First-principles data

4H-SiC(0001) surface with each topmost Si atom capped by one OH, etch step (*C)3Si(OH) + HBr(g) → (*C)2SiBr(OH) + *CH (HBr breaking the Si-C back bond), 0.98 nm² cell | RPBE//r2SCAN+rVV10 (remark: r2SCAN+rVV10 missed its lab check on barriers; on the hexagonally stacked one of this polytype's two terraces) | activation barrier (from the adsorbed state): 4.23 eV | transition-state energy (relative to the separated reactants): 4.27 eV | reverse barrier (from an intermediate): 0.90 eV | overall barrier (largest rise from any state to a later one): 4.27 eV
one O2 molecule on free-standing graphene with a six-atom hole (one ring) whose 6 rim atoms are replaced by N | HSE06-D3(BJ) on r2SCAN+rVV10 geometries (remark: r2SCAN+rVV10 missed its lab check on the few such cases measured; partly strain, at r2SCAN+rVV10's lattice constant) | energy relative to the free gas (at the transition state for passing through): 0.158 eV | barrier to pass through the sheet from its physisorption well: 0.277 eV
amorphous indium-zinc oxide (1:1 In:Zn), O atom (bonded to 3 In and 1 Zn; 3.32 Å from the defect) at an O vacancy (charge +2; the missing O was bonded to 3 In and 2 Zn; nearest metals In at 2.0 Å, In at 2.4 Å, Zn at 2.5 Å, Zn at 2.7 Å and In at 2.7 Å) | r2SCAN (remark: not checked against measurements; a learned potential made the glass; without the cell's charged background, about 0.2 eV higher per unit of positive charge; with the core hole its sign may differ) | initial-state O 1s binding-energy shift (relative to its element's mean in the defect-free film): -0.06 eV | initial-state O 1s binding-energy shift (relative to the same atom without the defect): -0.13 eV
wurtzite ZnO with Li on 8.33% of the cation sites and compensating vacancies on 4.17% of the O sites, stress-free, one quasi-random Zn44Li4O46 cell, single domain | HSE06 (remark: not checked against measurements) | elastic constant C11: 179 GPa | elastic constant C12: 100 GPa | elastic constant C13: 87 GPa | elastic constant C33: 188 GPa | elastic constant C44: 37 GPa
rutile GeO2, stress-free, space group P42/mnm, the ideal rutile cell's axes a ≤ b, single domain at 0 K and fixed strain | LDA (remark: the same calculation in r2SCAN+rVV10 missed its lab check) | static permittivity along a: 14.3 | static permittivity along b: 14.3 | static permittivity along c: 10.7
SiClF3 adsorbed on Si-terminated NbSi2(10-12) | optB88-vdW//rev-vdW-DF2 (remark: the same calculation in rev-vdW-DF2 missed its lab check) | adsorption energy (negative if bound): -0.36 eV | formation energy (against HF(g), SiH4(g), HCl(g) and H2(g)): -5.18 eV
amorphous WO3 slab with a surface OH density of 4.1 per nm², modeling the native oxide on tungsten, H2O adsorbed on a full inhibitor layer of butanethiol (bound by BuSH + OH* → C4H9S* + H2O; 4.1 per nm²), 1.46 nm² cell, gas at 10 Pa | transition-state theory on ωB97M-V//r2SCAN+rVV10 (remark: r2SCAN+rVV10 missed its lab check on layers' densities and losses; one patch of a glass that a learned potential made) | log10 of the equilibrium fractional coverage by the intact molecule, ignoring reactions (250 °C): -6.7
amorphous Ga2O3, O atom (bonded to 3 Ga; 3.14 Å from the defect) at an O vacancy (charge +2; the missing O was bonded to 3 Ga; nearest metals Ga at 1.9 Å, Ga at 2.1 Å, Ga at 2.3 Å, Ga at 3.0 Å and Ga at 3.1 Å) | HSE06 on r2SCAN geometries (remark: such values missed their lab check; a learned potential made the glass; includes a lasting rearrangement of the glass) | quadrupole coupling C_Q of ¹⁷O: 6.63 MHz
gas-phase reaction CoEt(CO)4 → Co(CO)4 + Et | a collision-limit estimate on PBE0-D3(BJ) (remark: not checked against measurements) | log10 of an upper bound on the high-pressure rate constant in s⁻¹ (200 °C): 4.6 | log10 of an upper bound on the high-pressure rate constant in s⁻¹ (300 °C): 7.4 | log10 of an upper bound on the high-pressure rate constant in s⁻¹ (400 °C): 9.3
isolated slab with 6 metal-atom layers built from bulk P42/nmc HfO2 in the (110) orientation, indexed on a 3.6 × 3.6 × 5.2 Å cell, with 1 HCl taken up on each face per 26 Å² cell | r2SCAN+rVV10 (remark: not checked against measurements; the film left that phase as it relaxed, and what it became depends on the search) | spacing between cation layers 1 and 2 (counted from the surface, mean of both faces): 2.602 Å | spacing between cation layers 2 and 3 (counted from the surface, mean of both faces): 2.623 Å | spacing between cation layers 3 and 4 (counted from the surface, mean of both faces): 2.619 Å
O(2×1)/Mo(110) with threefold-hollow adsorption at θ_O = 0.5, C atom (bonded to 3 H and C) of intact adsorbed acetic acid, coverage 0.89 per nm² | r2SCAN ΔSCF on r2SCAN+rVV10 geometries | core-level C 1s binding energy (from the Fermi level, calibrated to one measured line): 285.90 eV
the gas-phase dissociation SeCl(OEt) → Se(OEt) + Cl | ωB97M-V//ωB97X-D3(BJ) (remark: not checked against measurements) | bond dissociation energy at 0 K: 2.64 eV
α-As2Se3, germanium dopant on a selenium site (Ge_Se), on the 4e site with 2 As neighbours at a mean 2.43 Å, with the pure elements as reservoirs | rev-vdW-DF2 with HSE06 band edges (remark: not checked against measurements) | formation energy with Fermi level in mid gap: 1.36 eV | most stable charge with Fermi level in mid gap: 0.00 e
clean Rh(111) surface, surface Rh atom (bonded to 9 Rh, and to O of the adsorbate; 0.1 Å above the adsorbate-free surface's top heavy atom) beside intact adsorbed SiMe3(OMe), coverage 1.01 per nm² | r2SCAN ΔSCF on r2SCAN+rVV10 geometries (remark: its lab check passed, but had no case like this) | core-level Rh 3d5/2 binding energy (from the Fermi level, calibrated to one measured line): 306.92 eV | core-level Rh 3d5/2 binding-energy shift (relative to the substrate's own line): -0.30 eV | initial-state part of the Rh 3d5/2 shift (relative to the substrate's own line): -0.35 eV | final-state (screening) part of the Rh 3d5/2 shift (relative to the substrate's own line): 0.05 eV
second transition state in the aqueous cleavage of the Si-O bond of Si(OSiH3)2(OH)-OSiH3 (a cluster model of SiO2) by water (helped by H2PO4⁻), 3 further explicit waters, etchant at 1 mol/L, associative path; at this point: H transfer | B3LYP-D4/C-PCM | Si-O distance (bond to the leaving group): 1.781 Å | magnitude of the imaginary frequency: 583 cm-1
clean TiN(100) surface, reaction [C4H9S]* + WCl5 → Cl* + [C4H9S]WCl4 at a full inhibitor layer of butanethiol (bound by BuSH → C4H9S* + ½ H2; 5.6 per nm²), less one molecule per cell,, 1.78 nm² cell, gas at 10 Pa | transition-state theory on r2SCAN+rVV10 (remark: not checked against measurements; from a constrained structure, not a true saddle; the reference layer relaxed to a lower form; the top may be a constrained point on the way into the layer; with estimated vibrations) | log10 of the reaction probability per collision (400 °C): -6.2